First-principles data

With DFT (r2SCAN), we obtain for a Zn atom (bonded to 4 O at 1.87 to 2.12 Å) in non-crystalline In–Ga–Zn oxide with [In]:[Ga]:[Zn] = 2:1:2 (defect-free, quenched sample 2) (remark: such values missed their lab check; a learned potential made the glass; the sign means little, as η is near 1) a ⁶⁷Zn quadrupolar coupling constant C_Q of -33.3 MHz and an asymmetry parameter η of the electric field gradient tensor of 0.99.
With HSE06 on r2SCAN geometries, we obtain for a Zn atom (bonded to 4 O; 3.80 Å from the defect) at an O vacancy holding one H (charge +1; as H on metal; the missing O was bonded to 2 In and 2 Zn; nearest metals Zn at 1.9 Å, In at 2.1 Å, In at 2.3 Å, Zn at 2.9 Å and Zn at 3.5 Å) in a-InZnO (In:Zn = 1:2) (remark: such values missed their lab check; a learned potential made the glass) a ⁶⁷Zn quadrupolar coupling constant C_Q of 19.1 MHz.
With DFT (r2SCAN), we obtain for a Zn atom (neighbours O at 1.93, 1.93 and 2.03 Å; H at 1.66 Å; nearest metal Zn at 2.92 Å; 1.66 Å from the defect) at an O vacancy holding two H (charge 0; as two H on metals; the missing O was bonded to 4 Zn; nearest metals Zn at 1.9 Å, Zn at 2.0 Å, Zn at 2.1 Å, Zn at 2.1 Å and Zn at 3.7 Å) in amorphous In-Ga-Zn oxide (In:Ga:Zn = 1:1:4) (remark: such values missed their lab check; a learned potential made the glass; includes a lasting rearrangement of the glass; the sign means little, as η is near 1) a ⁶⁷Zn quadrupolar coupling constant C_Q of 9.5 MHz and an asymmetry parameter η of the electric field gradient tensor of 0.98.
With DFT (r2SCAN), we obtain for a Zn atom (bonded to 4 O at 1.96 to 2.04 Å) in low-density non-crystalline InGaZnO₄ (mass density 5.53 g/cm³) (defect-free, quenched sample 4) (remark: such values missed their lab check; a learned potential made the glass) a ⁶⁷Zn quadrupolar coupling constant C_Q of -11.0 MHz and an asymmetry parameter η of the electric field gradient tensor of 0.70.
With DFT (r2SCAN), we obtain for a Zn atom (bonded to 4 O; 3.49 Å from the defect) at an O vacancy (charge 0; the missing O was bonded to 1 In, 1 Ga and 1 Zn; nearest metals Zn at 1.5 Å, Ga at 1.7 Å, In at 2.1 Å, Ga at 2.9 Å and Zn at 3.5 Å) in amorphous In-Ga-Zn oxide (In:Ga:Zn = 2:1:1) (remark: such values missed their lab check; a learned potential made the glass) a ⁶⁷Zn quadrupolar coupling constant C_Q of 22.5 MHz and an asymmetry parameter η of the electric field gradient tensor of 0.31.
Calculations on a Zn atom (bonded to 4 O; 3.51 Å from the defect) at an O vacancy (charge +2; the missing O was bonded to 2 In and 2 Zn; nearest metals In at 2.2 Å, Zn at 2.5 Å, Zn at 2.5 Å, In at 2.7 Å and In at 3.2 Å) in a-InZnO (In:Zn = 1:3) with DFT (r2SCAN) (remark: such values missed their lab check; a learned potential made the glass) yield a ⁶⁷Zn quadrupolar coupling constant C_Q of 20.5 MHz and an asymmetry parameter η of the electric field gradient tensor of 0.86.
Calculations on a Zn atom (bonded to 4 O; 3.89 Å from the defect) at an O vacancy holding one H (charge -1; as H on metal; the missing O was bonded to 1 In, 1 Ga and 1 Zn; nearest metals Zn at 1.5 Å, Ga at 1.6 Å, In at 2.4 Å, Ga at 3.1 Å and Zn at 3.3 Å) in non-crystalline In–Ga–Zn oxide with [In]:[Ga]:[Zn] = 1:3:2 with HSE06 on r2SCAN geometries (remark: such values missed their lab check; a learned potential made the glass; the structure isn't a minimum in HSE06; metals trap two of the electrons, and in HSE06 such forms are almost never as stable as charge +1) yield a ⁶⁷Zn quadrupolar coupling constant C_Q of 20.4 MHz.
Calculations on a Zn atom (bonded to 5 O; 2.70 Å from the defect) at interstitial H (charge -1; as a hydroxyl; nearest metals In at 2.5 Å, In at 2.6 Å, Zn at 2.6 Å, Zn at 2.7 Å and In at 2.9 Å) in non-crystalline In–Ga–Zn oxide with [In]:[Ga]:[Zn] = 5:1:6 with DFT (r2SCAN) (remark: such values missed their lab check; a learned potential made the glass; it may ionize in a larger cell; metals trap two of the electrons, and in HSE06 such forms are almost never as stable as charge +1; includes a lasting rearrangement of the glass) yield a ⁶⁷Zn quadrupolar coupling constant C_Q of -14.0 MHz and an asymmetry parameter η of the electric field gradient tensor of 0.80.
With r2SCAN with semicore states, we obtain for a Zn atom (bonded to 5 O at 2.01 to 2.13 Å) in amorphous In-Ga-Zn oxide (In:Ga:Zn = 1:1:2) (defect-free, quenched sample 4) (remark: such values missed their lab check; a learned potential made the glass) a ⁶⁷Zn quadrupolar coupling constant C_Q of 24.3 MHz.
Calculations on a Zn atom (bonded to 4 O; 3.40 Å from the defect) at an O vacancy holding one H (charge +1; as H on metal; the missing O was bonded to 2 In and 2 Zn; nearest metals Zn at 1.8 Å, Zn at 1.9 Å, In at 2.0 Å, In at 2.6 Å and In at 3.7 Å) in non-crystalline In–Ga–Zn oxide with [In]:[Ga]:[Zn] = 4:2:3 with DFT (r2SCAN) (remark: such values missed their lab check; a learned potential made the glass) yield a ⁶⁷Zn quadrupolar coupling constant C_Q of -16.5 MHz and an asymmetry parameter η of the electric field gradient tensor of 0.34.
Calculations on a Zn atom (bonded to 4 O; 3.71 Å from the defect) at interstitial H (charge -1; as a hydroxyl; nearest metals Ga at 2.3 Å, Ga at 2.5 Å, Ga at 2.6 Å, Zn at 3.1 Å and Zn at 3.1 Å) in a-GaZnO (Ga:Zn = 1:2) with DFT (r2SCAN) (remark: such values missed their lab check; a learned potential made the glass; metals trap two of the electrons, and in HSE06 such forms are almost never as stable as charge +1) yield a ⁶⁷Zn quadrupolar coupling constant C_Q of 15.6 MHz and an asymmetry parameter η of the electric field gradient tensor of 0.23.
Calculations on a Zn atom (bonded to 4 O; 3.94 Å from the defect) at an O vacancy holding two H (charge 0; as two H on metals; the missing O was bonded to 1 Ga and 3 Zn; nearest metals Zn at 1.7 Å, Zn at 1.9 Å, Zn at 1.9 Å, Ga at 2.4 Å and In at 3.5 Å) in amorphous In-Ga-Zn oxide (In:Ga:Zn = 1:2:1) with LAK on r2SCAN geometries (remark: such values missed their lab check; a learned potential made the glass; includes a lasting rearrangement of the glass) yield a ⁶⁷Zn quadrupolar coupling constant C_Q of -21.3 MHz.
Calculations on a Zn atom (bonded to 4 O; 3.47 Å from the defect) at interstitial H (charge -1; as a hydroxyl; nearest metals Zn at 2.4 Å, Zn at 2.6 Å, Zn at 2.7 Å, Zn at 2.7 Å and Zn at 2.9 Å) in a-InZnO (In:Zn = 1:1) with DFT (r2SCAN) (remark: such values missed their lab check; a learned potential made the glass; it may ionize in a larger cell; metals trap two of the electrons, and in HSE06 such forms are almost never as stable as charge +1; includes a lasting rearrangement of the glass) yield a ⁶⁷Zn quadrupolar coupling constant C_Q of -31.2 MHz and an asymmetry parameter η of the electric field gradient tensor of 0.34.
With HSE06 on r2SCAN geometries, we obtain for a Zn atom (bonded to 5 O; 3.47 Å from the defect) at interstitial H (charge -1; as H on metal; nearest metals Zn at 1.7 Å, Zn at 1.7 Å, Ga at 2.6 Å, Zn at 2.7 Å and Ga at 3.0 Å) in amorphous In-Ga-Zn oxide (In:Ga:Zn = 1:3:6) (remark: such values missed their lab check; a learned potential made the glass; usually not the lowest form at this charge) a ⁶⁷Zn quadrupolar coupling constant C_Q of -20.1 MHz.
With LAK on r2SCAN geometries, we obtain for a Zn atom (bonded to 4 O; 1.87 Å from the defect) at an O vacancy (charge +2; the missing O was bonded to 3 In and 1 Zn; nearest metals Zn at 1.9 Å, In at 2.1 Å, In at 2.4 Å, In at 2.9 Å and In at 3.3 Å) in a-InZnO (In:Zn = 2:1) (remark: such values missed their lab check; a learned potential made the glass; includes a lasting rearrangement of the glass) a ⁶⁷Zn quadrupolar coupling constant C_Q of -11.5 MHz.
With LAK on r2SCAN geometries, we obtain for a Zn atom (bonded to 4 O at 1.93 to 2.02 Å) in a-InZnO (In:Zn = 1:5) (defect-free, quenched sample 2) (remark: such values missed their lab check; a learned potential made the glass) a ⁶⁷Zn quadrupolar coupling constant C_Q of -19.5 MHz.
With LAK on r2SCAN geometries, we obtain for a Zn atom (bonded to 4 O; 3.44 Å from the defect) at interstitial H (charge -1; as H on metal; nearest metals Zn at 1.6 Å, Zn at 1.7 Å, Zn at 3.2 Å, Zn at 3.2 Å and Zn at 3.2 Å) in a-GaZnO (Ga:Zn = 1:5) (remark: such values missed their lab check; a learned potential made the glass; usually not the lowest form at this charge) a ⁶⁷Zn quadrupolar coupling constant C_Q of -14.6 MHz.